{"formula": "2H-AlN", "case": "Li_Al-Li_Al, charge -1, spin 1/2, about C1 symmetry, nucleus: Al with 4 N at 1.85 to 1.95 Å, 1.95 Å from the atom with the most spin", "xc": "HSE", "remark": "the ground state is unsure", "quadrupole coupling eQVzz/h of ²⁷Al [MHz]": 11.5, "field-gradient asymmetry η": 0.23, "net spin on the atom (in its Voronoi cell) [electrons]": 0.003, "net s spin on the atom (in its PAW sphere) [electrons]": -0.001, "net d spin on the atom (in its PAW sphere) [electrons]": 0.003}